Computed values

bare Cu(111) versus methylated amorphous SiO$_2$ (a model of SiOCH), with 2.8 Si-CH$_3$ and 1.4 OH per nm², initial uptake of TaCl5 after the inhibitor butanethiol (100 Pa; a layer with a one-molecule gap in each cell wherever it stays), precursor supplied at 10 Pa by transition-state theory on rev-vdW-DF2//r2SCAN+rVV10 (no better than guessing on published processes) (remark: this method missed its lab check on sticking probabilities; first steps on ideal surfaces, not a film's selectivity; one patch of a glass that a learned potential made; the limits are for a further step that takes 1 s or no time; the slab may have a lower form; this approach missed its lab check on selectivity) -> lower limit of log10 of the uptake rate on Cu(111) over that on SiOCH (250 °C) -20.4, upper limit of log10 of the uptake rate on Cu(111) over that on SiOCH (250 °C) -8.8